DFT results

r2SCAN+rVV10 with HSE06 band edges gives tetragonal CuInSe₂(101) on a tetragonal ZnSnP₂(101) substrate, coincidence cell 2 (remark: this method missed its lab check) a valence-band offset (CuInSe₂ minus ZnSnP₂) of -0.34 eV and a conduction-band offset (CuInSe₂ minus ZnSnP₂) of -1.31 eV.
r2SCAN+rVV10 with HSE06 band edges predicts that rhombohedral BaNiF₆(112̄0) on a hexagonal Sc₂O₂S(0001) substrate has a valence-band offset (BaNiF₆ minus Sc₂O₂S) of -3.37 eV and a conduction-band offset (BaNiF₆ minus Sc₂O₂S) of -2.63 eV.
r2SCAN+rVV10 gives tetragonal ZnSnSb₂(110) on a tetragonal HgCdTe₂(100) [zincblende (110)] substrate, coincidence cell 2 (remark: not checked against measurements) a valence-band offset (ZnSnSb₂ minus HgCdTe₂) of 0.51 eV and a conduction-band offset (ZnSnSb₂ minus HgCdTe₂) of 0.52 eV.
r2SCAN+rVV10 gives tetragonal InGaAs₂(112) [zincblende (110)] on a tetragonal AlGaAs₂(112) [zincblende (110)] substrate, coincidence cell 2 (remark: not checked against measurements) a valence-band offset (InGaAs₂ minus AlGaAs₂) of 0.36 eV and a conduction-band offset (InGaAs₂ minus AlGaAs₂) of -0.78 eV.
r2SCAN+rVV10 with HSE06 band edges gives trigonal SrSb₂O₆(112̄0) on a monoclinic ZrSe₃(001) substrate a valence-band offset (SrSb₂O₆ minus ZrSe₃) of -2.54 eV and a conduction-band offset (SrSb₂O₆ minus ZrSe₃) of 1.37 eV.
r2SCAN+rVV10 with HSE06 band edges gives orthorhombic Al₄CO₄(010) on a hexagonal WS₂(0001) substrate a valence-band offset (Al₄CO₄ minus WS₂) of -2.93 eV and a conduction-band offset (Al₄CO₄ minus WS₂) of 0.77 eV.
DFT-HSE06 predicts that cubic Si(110) on a tetragonal CuAlSe₂(110) substrate (remark: not checked against measurements) has a valence-band offset (Si minus CuAlSe₂) of 0.63 eV and a conduction-band offset (Si minus CuAlSe₂) of -0.55 eV.
r2SCAN+rVV10 gives tetragonal Ga₂AsP(100) [zincblende (110)] on a tetragonal CuAlSe₂(110) substrate (remark: not checked against measurements) a valence-band offset (Ga₂AsP minus CuAlSe₂) of 0.01 eV and a conduction-band offset (Ga₂AsP minus CuAlSe₂) of -0.12 eV.
r2SCAN+rVV10 with HSE06 band edges predicts that monoclinic ZrS₃(001) on a trigonal ZrS₂(0001) substrate has a valence-band offset (ZrS₃ minus ZrS₂) of 0.06 eV and a conduction-band offset (ZrS₃ minus ZrS₂) of 0.35 eV.
r2SCAN+rVV10 with HSE06 band edges predicts that tetragonal CuAlSe₂(110) on a tetragonal Si₃Ge(112) [diamond structure (110)] substrate (remark: not checked against measurements) has a valence-band offset (CuAlSe₂ minus Si₃Ge) of -1.02 eV and a conduction-band offset (CuAlSe₂ minus Si₃Ge) of 0.46 eV.
r2SCAN+rVV10 with HSE06 band edges gives rhombohedral LaAlO₃(112̄0) on an orthorhombic YAlO₃(001) substrate a valence-band offset (LaAlO₃ minus YAlO₃) of 0.09 eV and a conduction-band offset (LaAlO₃ minus YAlO₃) of -2.02 eV.
r2SCAN+rVV10 predicts that F-43m AlP(110) on I-42d AgGaS2(110), fit 2 (remark: this method missed its lab check) has a valence-band offset (AlP minus AgGaS₂) of -0.03 eV and a conduction-band offset (AlP minus AgGaS₂) of 0.27 eV.
r2SCAN+rVV10 predicts that F-43m AgI(110) on F-43m CdTe(110) (remark: not checked against measurements) has a valence-band offset (AgI minus CdTe) of -0.10 eV and a conduction-band offset (AgI minus CdTe) of 0.52 eV.
r2SCAN+rVV10 with HSE06 band edges predicts that orthorhombic CaCl₂(100) on a tetragonal Ca₄As₂O(001) substrate has a valence-band offset (CaCl₂ minus Ca₄As₂O) of -4.21 eV and a conduction-band offset (CaCl₂ minus Ca₄As₂O) of 0.97 eV.
r2SCAN+rVV10 with HSE06 band edges predicts that rhombohedral Al₆Ge₅(101̄1) on an orthorhombic MgNb₂O₆(100) substrate has a valence-band offset (Al₆Ge₅ minus MgNb₂O₆) of 4.19 eV and a conduction-band offset (Al₆Ge₅ minus MgNb₂O₆) of -0.19 eV.
r2SCAN+rVV10 with HSE06 band edges gives monoclinic As₂Te₃(100) on a cubic CaF₂(111) substrate a valence-band offset (As₂Te₃ minus CaF₂) of 4.78 eV and a conduction-band offset (As₂Te₃ minus CaF₂) of -4.05 eV.